Crystal	Symmetry	Theory	Calculated band gap [eV]
K4CaI6	R-3c	r2SCAN+rVV10	4.38
LiCa2Ge2	#12	hybrid DFT (HSE06)	0.00